Q: What does r²SCAN+rVV10 give for La6SbAs3P2 (No. 12)?
A: The colour CIELAB (L*) is 63, the colour CIELAB (a*) is 3, the colour CIELAB (b*) is -2 and the colour CIELAB (C*) is 3.

Q: What does DFT-r2SCAN give for Ga6FeLa2 (No. 225)?
A: The colour CIELAB (L*) is 80, the colour CIELAB (a*) is 4, the colour CIELAB (b*) is 0.00 and the colour CIELAB (C*) is 4.

Q: What does DFT-r2SCAN give for Au5La4Sr (No. 123)?
A: The colour CIELAB (L*) is 84, the colour CIELAB (a*) is -8, the colour CIELAB (b*) is 21 and the colour CIELAB (C*) is 23.

Task: estimate the DFT-r2SCAN result for PtNi2Y2 (No. 71).
Answer: colour CIELAB (L*) 79, colour CIELAB (a*) 1, colour CIELAB (b*) -2 and colour CIELAB (C*) 2

Q: What does DFT-r2SCAN give for SnPt2MgBa (No. 119)?
A: The colour CIELAB (L*) is 75, the colour CIELAB (a*) is 6, the colour CIELAB (b*) is 10 and the colour CIELAB (C*) is 11.

Task: estimate the DFT-r2SCAN result for Cu4CaSb2 (No. 166).
Answer: colour CIELAB (L*) 75, colour CIELAB (a*) 0.00, colour CIELAB (b*) 3 and colour CIELAB (C*) 3

Q: What does DFT-r2SCAN give for Ni2ScLaSi2 (No. 164)?
A: The colour CIELAB (L*) is 71, the colour CIELAB (a*) is 2, the colour CIELAB (b*) is -1 and the colour CIELAB (C*) is 3.

Task: estimate the DFT-r2SCAN result for BaAu2ZnIn (I-4m2).
Answer: colour CIELAB (L*) 85, colour CIELAB (a*) -3, colour CIELAB (b*) 7 and colour CIELAB (C*) 8